Simulation summary

Crystal & Symmetry & Case & Theory & Remark & Result \\
\hline
a-InGaZnO4 (low density, 5.24 g/cc) & - & O atom (bonded to 2 In and 1 Zn at 1.91 to 2.14 Å), defect-free, quenched sample 6 & r²SCAN with semicore states & such values missed their lab check; a learned potential made the glass & C_Q (e²qQ/h) of ¹⁷O 3.71 MHz \\
amorphous-phase ZrSiO4 & - & reaction Zr-O + H2O → Zr-OH + H-O of one molecule with one Zr-O bond, at one 2.23 Å bond picked as typical, with the attacked Zr bonded to 7 O, and the leaving O to 4 Zr at angles of 97°, 109° and 140° to the bond & rev-vdW-DF2 on r²SCAN+rVV10 geometries & barely checked against measurements; a learned potential made the glass; other bonds change too; probably about 0.2 eV too low, to judge by coupled cluster on molecules; the search is unsure in glasses with a metal; the attacked bond doesn't fully break & saddle-point energy (isolated molecule + pristine glass taken as zero) 1.12 eV \\
amorphous In-Ga-Zn oxide (In:Ga:Zn = 1:3:2) & - & O atom (neighbours Ga at 1.89 Å (which has 5 O), Zn at 1.97 Å (4 O), In at 2.02 Å (4 O); 3.06 Å from the defect) at an O vacancy holding two H (charge 0; as two H on metals; the missing O was bonded to 2 In, 1 Ga and 1 Zn; nearest metals In at 1.6 Å, Ga at 1.8 Å, Zn at 2.7 Å, In at 3.3 Å and Ga at 3.8 Å) & r2SCAN meta-GGA & such values missed their lab check; a learned potential made the glass; the structure isn't a minimum in HSE06; includes a lasting rearrangement of the glass & C_Q (e²qQ/h) of ¹⁷O 4.74 MHz; asymmetry parameter η of the electric field gradient tensor 0.29 \\
gaseous OsI4 & - & name: osmium tetraiodide & ωB97X-D3(BJ) & - & Os–I distance (center to ligand) 2.484 Å; smallest I–Os–I bond angle 109 degrees; max. bond angle I-Os-I 110 degrees \\
Cl/Si(100)-(2×1) (two Cl per dimer, one on each atom) & - & one impact of a neutral 35 eV Ar atom, incident along the normal, on a line that passes 1.91 Å from Si 1.2 Å below the top and 0.14 Å from Si 2.5 Å below the top, slab at 0 K, depths below the host's highest atom, negative above it & r²SCAN molecular dynamics & one trajectory, not a mean & instantaneous separation r between the projectile and its nearest neighbour at 31.4 fs 2.71 Å; instantaneous separation r between the projectile and its nearest neighbour at 36.5 fs 2.33 Å; instantaneous separation r between the projectile and its nearest neighbour at 48.7 fs 1.49 Å; instantaneous separation r between the projectile and its nearest neighbour at 89.1 fs 2.86 Å; instantaneous separation r between the projectile and its nearest neighbour at 254.7 fs 2.47 Å; instantaneous separation r between the projectile and its nearest neighbour at 380.7 fs 3.01 Å \\
fragmentation of an adsorbed star-shaped C4 cluster into adsorbed CCC and a carbon adatom on iridium (211) & - & star-C4: three bare carbon atoms around a fourth & RPBE//rev-vdW-DF2 & not checked against measurements; the surface itself rearranges & ΔE of reaction with adsorbates at infinite separation -0.77 eV \\
interstitial H near the interface of amorphous Al2O3 on amorphous InGaZnO4 & - & 1.7 Å into the amorphous InGaZnO4 from interface 1, bonded to 1 O at charge +1, bonded to 2 In at charge -1 & HSE06 hybrid DFT & one site in one model; one charge is only metastable; the glass itself may hold the carrier; its depth differs with its charge; this method missed its lab check & ε(+1/-1) − E_VBM, a-InGaZnO4 3.15 eV; (+1/-1) charge transition level below the CBM of amorphous InGaZnO4 -0.53 eV; ε(+1/-1) − E_VBM, a-Al2O3 2.75 eV; (+1/-1) charge transition level below the CBM of amorphous Al2O3 2.69 eV \\
M-phase (P21/c) HfO2 (111) film with 2 layers of metal ions and vacuum on both sides & - & with 4 H2O taken up on each face per 49 Å² cell & HSE06 on r²SCAN+rVV10 geometries & the same calculation in r2SCAN+rVV10 missed its lab check & surface energy γ (mean of both faces, relative to the crystal and free H2O at 0 K) -0.07 J m⁻²; E_ads per H2O on the clean slab (negative if exothermic) -1.057 eV \\
isolated neutral Cd–Lu atom pair & - & lowest electronic state found, relative to the separate atoms & scalar-relativistic CCSD(T) & not checked against measurements & interatomic potential at 1.5 Å 31.51 eV; interatomic potential at 1.6 Å 21.74 eV; interatomic potential at 1.8 Å 10.75 eV; interatomic potential at 2 Å 5.306 eV; interatomic potential at 2.2 Å 2.466 eV; interatomic potential at 2.4 Å 0.964 eV \\
cubic RuAl & Pm-3m & freestanding 1.04-nm-thick (100)-oriented thin film, 7 atomic layers, both faces Al-terminated, with 5.6 O atoms/nm² adsorbed in an ordered layer on the top face & r2SCAN meta-GGA & not checked against measurements & oxygen adsorption energy ΔE_ads per adatom (referenced to ½ O2, negative if favorable, without zero-point correction) -3.29 eV \\
B-Ta2O5 & C2/c & interstitial Ti & DD-RSH-CAM & a lower state may be missing; less sure for a partly filled d or f shell; this method missed its lab check & (+4/+3) level relative to the valence band maximum 3.83 eV; (+4/+3) level's depth below the conduction band minimum 1.82 eV \\
isolated neutral Co–La atom pair & - & lowest electronic state found, head-on collision, by centre-of-mass energy & scalar-relativistic CCSD(T) & not checked against measurements; less sure, as one determinant describes the pair poorly & apsis of the collision at 1 eV 1.642 Å; apsis of the collision at 3 eV 1.581 Å; apsis of the collision at 10 eV 1.454 Å; apsis of the collision at 30 eV 1.282 Å \\
amorphous Si3N4 with 4.3 NH2 and 4.3 NH per nm² & - & inhibitor layer of 1,2,4-triazole (bound by triazole + NH2* → C2H2N3* + NH3), 1.16 nm² cell, 0.9 molecules per nm² & r²SCAN+rVV10 & one patch of a glass that a learned potential made; the slab has a lower form; this layer may not form & mean N–Si bond distance between adsorbate and surface 1.82 Å; mean net Bader charge of the largest adsorbed fragment per molecule -0.85 e; Δμ per cell vs. the uninhibited surface (positive for positive end outward) -0.36 e Å \\
beta-Ga2O3 & C2/m & Al–vacancy defect pair (Al_Ga–v_Ga), charge -1, spin 1, on the Ga site with 4 O at a mean 1.84 Å and the Ga site with 4 O at a mean 1.84 Å, about C2h symmetry, nucleus: O with 4 Ga at 1.88 to 2.10 Å, 2.73 Å from the atom with the most spin, mean of 4 alike & PBEsol on HSE06 geometries & - & isotropic ¹⁷O HFCC -1.15 MHz; anisotropic part b of the ¹⁷O hyperfine interaction (A∥ = a_iso + 2b) -3.62 MHz; e²qQ/h for ¹⁷O -2.15 MHz; spin density integrated over the atom's Voronoi cell 0.042 electrons \\
OH-terminated amorphous SiO2 (4.1 OH nm⁻²) & - & reaction [C4H12NSi]* + Ru(chd)(CO)3 → [C4H12NSi]Ru(chd)(CO)2* + CO (Ru(chd)(CO)3 = tricarbonyl(1,3-cyclohexadiene)ruthenium) at a full inhibitor layer of bis(dimethylamino)dimethylsilane (bound by SiMe2(NMe2)2 + H* → SiC4H12N* + C2H7N; 2.1 per nm²), less one molecule per cell,, 1.45 nm² cell & optB88-vdW//r²SCAN+rVV10 & not checked against measurements; one patch of a glass that a learned potential made; the reference layer relaxed to a lower form; the slab has a lower form & reaction energy from the separated reactants to the adsorbed products 0.36 eV; reaction energy from the separated reactants to the separated products 0.55 eV \\
surface reaction Co(cyclo[CCHCHCHCH])(ads) → Co(ads) + cyclo[CCHCHCHCH](ads) on CoAl(110) (Al/Co termination) & - & - & rev-vdW-DF2 & the saddle has no imaginary mode on a rigid slab & r(Co···C) of the scissile bond in the transition structure 2.81 Å; net atomic Bader charges summed over the adsorbate in the transition state -1.24 e; ΔZPE‡ (forward) -0.07 eV \\
gaseous SiH3SiCl3 & - & - & ωB97X-D3(BJ) & - & electric dipole moment 1.57 D \\
hexagonal GaN & P6_3mc & I1-type BSF on (0001) & LDA on r²SCAN geometries & not checked against measurements & fault energy per unit area 18.8 mJ/m² \\
gaseous OsMe⁻ & - & triplet, anion of: methylosmium & ωB97X-D3(BJ) & a ground state's spin is unsure & ZPE 0.910 eV; lowest harmonic wavenumber ν̃_min 558 cm^-1; highest normal-mode frequency (harmonic) 2961 cm^-1 \\
polar orthorhombic (Pca21) ZrO2 with Mg on 3.12% of the cation sites and compensating vacancies on 1.56% of the O sites & - & (001) film at +1% biaxial strain, one quasi-random Zr31MgO63 cell & DFT (PBEsol) & not checked against measurements & unit-cell parameter a 5.300 Å; lattice constant b 5.099 Å; unit-cell dimension along the c axis 5.050 Å \\
product complex of the gas-phase reaction Hf(N(CH3)2)3Cp + cyclo[NHSiH2NHSiH2] → Hf(cyclo[NSiH2NHSiH2])(N(CH3)2)2Cp + HN(CH3)2 & - & singlet; second reactant: a molecular model of a silazane ring of two Si; surface modeled: silicon nitride & ωB97X-D3(BJ) & - & r(Hf–Si) for the extra bond linking the two reactants 3.02 Å; Mayer bond order of the extra hafnium–silicon bond connecting the two reactant fragments 0.17; r(N–Si) for the extra bond linking the two reactants 2.08 Å; Mayer bond order of the extra nitrogen–silicon bond connecting the two reactant fragments 0.49; net Hirshfeld charge on the first reactant moiety 0.42 e \\
AlN (wurtzite), Zn content 25% and Ta content 12.5% of cation sites & - & stress-free, one quasi-random Al30Zn12Ta6N48 cell, single domain & DFT (PBEsol) & not checked against measurements & elastic modulus C11 298 GPa; elastic modulus C12 131 GPa; elastic modulus C13 112 GPa; elastic modulus C33 260 GPa; elastic modulus C44 81 GPa \\
(La, Nb)-codoped t-HfO2 (P42/nmc) with dopants on 12.5% and 12.5% of cation sites, respectively & - & stress-free, one quasi-random Hf24La4Nb4O64 cell & HSE06 on r²SCAN+rVV10 geometries & the same calculation in r2SCAN+rVV10 missed its lab check & ΔE relative to the polar Pca2_1 phase -32.8 meV per formula unit \\
gas-phase reaction Ta(OtBu)5 + NH3 → Ta(NH2)(OtBu)4 + tBuOH & - & - & r²SCAN-D4//PBE0-D3(BJ) & not checked against measurements; the saddle lies below the separated products; the barrier from the reactants' complex may be much higher & one-step barrier height in enthalpy at 298 K with respect to the free reactants 10.7 kJ/mol \\